Calculations on rhodium platinum boride (Rh2PtB2) [No. 9] with r²SCAN yield a R(450 nm) of 42 %, a R(550 nm) of 42 %, a R(633 nm) of 49 % and a R(650 nm) of 51 %.

With r²SCAN, we obtain for Y6GeSe3S2 [No. 12] a R(450 nm) of 23 %, a R(550 nm) of 21 %, a R(633 nm) of 20 % and a R(650 nm) of 27 %.

With r²SCAN, we obtain for SnAgTeS4 [No. 74] a R(450 nm) of 45 %, a R(550 nm) of 39 %, a R(633 nm) of 34 % and a R(650 nm) of 32 %.

Calculations on Sc2CoRh intermetallic [No. 123] with r²SCAN yield a R(450 nm) of 43 %, a R(550 nm) of 45 %, a R(633 nm) of 51 % and a R(650 nm) of 52 %.

With r²SCAN, we obtain for LiSc2Ir intermetallic [No. 225] a R(450 nm) of 37 %, a R(550 nm) of 44 %, a R(633 nm) of 41 % and a R(650 nm) of 41 %.

With r²SCAN, we obtain for MnNi4Pd intermetallic [No. 216] a R(450 nm) of 58 %, a R(550 nm) of 58 %, a R(633 nm) of 59 % and a R(650 nm) of 59 %.

With r2SCAN+rVV10, we obtain for GaLa4Se2S [No. 10] a R(450 nm) of 25 %, a R(550 nm) of 28 %, a R(633 nm) of 37 % and a R(650 nm) of 39 %.

With r²SCAN, we obtain for BaMg3Pb2 intermetallic [No. 12] a R(450 nm) of 57 %, a R(550 nm) of 55 %, a R(633 nm) of 56 % and a R(650 nm) of 56 %.

Calculations on CuAgIn intermetallic [No. 46] with r²SCAN yield a R(450 nm) of 76 %, a R(550 nm) of 75 %, a R(633 nm) of 75 % and a R(650 nm) of 75 %.

With r²SCAN, we obtain for ZrTi2Pd3 intermetallic [No. 123] a R(450 nm) of 41 %, a R(550 nm) of 53 %, a R(633 nm) of 62 % and a R(650 nm) of 63 %.

Calculations on Ti4CNS2 [P-3m1] with r²SCAN yield a R(450 nm) of 37 %, a R(550 nm) of 52 %, a R(633 nm) of 52 % and a R(650 nm) of 52 %.

Calculations on TiV3W4 [Pmmm] with r²SCAN yield a R(450 nm) of 54 %, a R(550 nm) of 56 %, a R(633 nm) of 56 % and a R(650 nm) of 56 %.

With r²SCAN, we obtain for YCu3Ga2 intermetallic [No. 194] a R(450 nm) of 41 %, a R(550 nm) of 61 %, a R(633 nm) of 63 % and a R(650 nm) of 63 %.

Calculations on Fe4Rh2Pd3 intermetallic [No. 164] with r²SCAN yield a R(450 nm) of 58 %, a R(550 nm) of 59 %, a R(633 nm) of 59 % and a R(650 nm) of 59 %.

With r2SCAN+rVV10, we obtain for Sr4Ni intermetallic [No. 64] a R(450 nm) of 62 %, a R(550 nm) of 62 %, a R(633 nm) of 64 % and a R(650 nm) of 64 %.

With r²SCAN, we obtain for Zr [Ibam] a R(450 nm) of 58 %, a R(550 nm) of 61 %, a R(633 nm) of 61 % and a R(650 nm) of 62 %.

Calculations on Sc3Zr3RuTe2 [P-62m] with r²SCAN yield a R(450 nm) of 49 %, a R(550 nm) of 53 %, a R(633 nm) of 56 % and a R(650 nm) of 57 %.

Calculations on palladium bismuth antimonide (PdBiSb) [No. 129] with r2SCAN+rVV10 yield a R(450 nm) of 69 %, a R(550 nm) of 68 %, a R(633 nm) of 64 % and a R(650 nm) of 65 %.

With r²SCAN, we obtain for PdPt9Zn2 intermetallic [No. 123] a R(450 nm) of 62 %, a R(550 nm) of 71 %, a R(633 nm) of 74 % and a R(650 nm) of 74 %.

With r²SCAN, we obtain for ThAu [Cmcm] a R(450 nm) of 54 %, a R(550 nm) of 61 %, a R(633 nm) of 62 % and a R(650 nm) of 62 %.

Calculations on body-centered cubic Na with r²SCAN yield a R(450 nm) of 94 %, a R(550 nm) of 96 %, a R(633 nm) of 96 % and a R(650 nm) of 97 %.

Calculations on Au7Zn2 intermetallic [No. 164] with r²SCAN yield a R(450 nm) of 50 %, a R(550 nm) of 74 %, a R(633 nm) of 88 % and a R(650 nm) of 89 %.

With r²SCAN, we obtain for Ca5Rh2Ag2 [Cmce] a R(450 nm) of 51 %, a R(550 nm) of 51 %, a R(633 nm) of 55 % and a R(650 nm) of 55 %.

With r²SCAN, we obtain for hafnium aluminum carbide (Hf4Al3C6) [No. 194] a R(450 nm) of 36 %, a R(550 nm) of 34 %, a R(633 nm) of 25 % and a R(650 nm) of 24 %.

Calculations on Ba2MgAl3Sn4 intermetallic [No. 115] with r²SCAN yield a R(450 nm) of 59 %, a R(550 nm) of 56 %, a R(633 nm) of 53 % and a R(650 nm) of 52 %.

With r²SCAN, we obtain for SrCaPd2Al4 intermetallic [No. 38] a R(450 nm) of 47 %, a R(550 nm) of 44 %, a R(633 nm) of 56 % and a R(650 nm) of 58 %.

Calculations on RhBiAs [P21/c] with r²SCAN yield a R(450 nm) of 56 %, a R(550 nm) of 55 %, a R(633 nm) of 53 % and a R(650 nm) of 53 %.

With r²SCAN, we obtain for ordered YAs0.2P0.8 [No. 71] a R(450 nm) of 34 %, a R(550 nm) of 34 %, a R(633 nm) of 37 % and a R(650 nm) of 37 %.

With r²SCAN, we obtain for CaPd6Cu6 intermetallic [No. 71] a R(450 nm) of 51 %, a R(550 nm) of 55 %, a R(633 nm) of 59 % and a R(650 nm) of 60 %.

Calculations on rhodium telluride (Rh3Te2) [No. 72] with r²SCAN yield a R(450 nm) of 55 %, a R(550 nm) of 54 %, a R(633 nm) of 54 % and a R(650 nm) of 54 %.

With r²SCAN, we obtain for Rh3Pt5 intermetallic [No. 123] a R(450 nm) of 73 %, a R(550 nm) of 77 %, a R(633 nm) of 78 % and a R(650 nm) of 78 %.

Calculations on ZnAmPO [No. 166] with r²SCAN yield a R(450 nm) of 29 %, a R(550 nm) of 23 %, a R(633 nm) of 24 % and a R(650 nm) of 23 %.